InAlPAs (#25), ε_[001] = +1.5%, uniaxial
functional: DFT (LDA)
elastic strain energy: 1.016 meV per atom
longitudinal stress in uniaxial tension (+) or compression (−): 0.961 GPa

MgZn₂SeTe₂ (#156), ε_[0001] = +1.2%, uniaxial
functional: revTPSS
elastic strain energy: 0.524 meV per atom
longitudinal stress in uniaxial tension (+) or compression (−): 0.852 GPa

B20 RuGe, uniaxial strain ∥ [111]: +2%, transverse dimensions constant
functional: PET-OMat-S (machine-learned potential)
elastic strain energy: 5.216 meV per atom
longitudinal stress in uniaxial tension (+) or compression (−): 5.534 GPa

In₄P₃As (#156), ε_[0001] = +1.6%, uniaxial
functional: vdW-DF3-opt2
elastic strain energy: 1.903 meV per atom
longitudinal stress in uniaxial tension (+) or compression (−): 1.525 GPa